Computed values

[PBEsol] tetragonal Al2GaP3 (I-4m2, no. 119), -0.8% [001] uniaxial strain (remark: without LO-TO splitting): maximum zone-center phonon frequency (no LO-TO splitting) = 447 cm⁻¹